Calculated properties

When the reaction cymene* → cyclo[C(C(CH3)2)CHCHC(CH3)CHCH]* + H* on Ru(0001) (cymene: p-cymene) is calculated with RPBE//rev-vdW-DF2 (remark: not checked against measurements), the energy of reaction with all species adsorbed separately is -0.39 eV.

When the bcc Mo(001) / 3.4 O atoms per nm² / bcc Mo(001) junction (listed from the bottom up, close-packed rows parallel) is calculated with PBEsol (remark: the same calculation in r2SCAN missed its lab check; an idealized interface), the work of separation along the weakest cleavage plane is 5.49 J/m^2.

We ran LDA on wurtzite-phase ZnO ((0001) film with εxx = εyy = -1% in the film plane, all dipoles reversed together via the layered hexagonal structure) (remark: the same calculation in r2SCAN+rVV10 missed its lab check; real films switch at far lower fields) and found that its Ec (intrinsic, max. path slope, forward) is 36.9 MV/cm and its theoretical intrinsic coercivity from the steepest slope of the polarization-reversal path, backward is 36.9 MV/cm.

We ran PBEsol on r2SCAN geometries on Li interstitial in a-WN (geometry-optimized from the largest cavities, site average) (remark: the same calculation in r2SCAN missed its lab check; a learned potential made the glass; single hops understate the barrier to diffusion) and found that its lowest hopping barrier (single jump) is 1.63 eV and its E_sol(TS) of the lowest-barrier hop, ref. bulk Li is 0.37 eV.

We ran ωB97X-D3(BJ) on gaseous InMeI⁺ (singlet, cation of: iodo(methyl)indium) and found that its Hirshfeld partial charge on indium is 0.84 e, its methyl ligand Hirshfeld charge q(Me) is 0.07 e and its Hirshfeld partial charge on iodine is 0.09 e.

We ran r²SCAN on a self-trapped hole center in a-Ga2O3 (peroxide configuration, q = +2) (on atoms within a few Å of an O site at the top of the valence band, originally bonded to Ga at 1.78 Å, Ga at 1.78 Å) (remark: a learned potential made the glass; not checked against measurements, and a related check on crystals missed; one site in one model) and found that its (2+/0) transition level below the conduction band is 2.44 eV and its (2+/0) transition level above the valence band is 0.06 eV.

When the gas-phase dissociation CF3CH=CHCF3 → CF3CHCH + CF3 (parent molecule: (E)-1,1,1,4,4,4-hexafluoro-2-butene) is calculated with ωB97M-V//ωB97X-D3(BJ) (remark: not checked against measurements), the dissociation energy at 0 K is 4.72 eV.

When an O atom (bonded to 1 In and 2 Ga at 1.87 to 2.20 Å) in a-InGaZnO4 (low density, 5.24 g/cc) (quenched, defect-free, sample ID 8) is calculated with HSE06 on r2SCAN geometries (remark: such values missed their lab check; a learned potential made the glass), the ¹⁷O QCC (C_Q) is 6.59 MHz.